| Crystal | Space group | Theory | Result |
|---|---|---|---|
| LiNbO3-type zinc metagermanate | R3c | DFT (r2SCAN) | density 6.52 g/cm³; cohesive energy 4.47 eV/atom |
| SrCu3O4 | Pm-3n | DFT (r2SCAN) | bulk modulus 155 GPa |